{"formula": "single Sb atom on freestanding pristine monolayer GaSe", "case": "where the atom settles on the sheet", "xc": "r2SCAN+rVV10", "Sb Bader charge [e]": 0.04, "Hirshfeld atomic spin moment, Sb [μ_B]": 2.71, "spin moment of the whole cell (N↑ − N↓) [μ_B]": 3, "shortest Sb–Se interatomic distance [Å]": 3.77}
{"formula": "gaseous SiMe3(tBu)", "case": "name: (tert-butyl)trimethylsilane", "xc": "ωB97M-V without VV10//ωB97X-D3(BJ)", "electric dipole moment [D]": 0.10}